With vdW-DF-C09, we obtain for In3AlP2As2 (Cm) a volume of 26.0 Å³ per atom.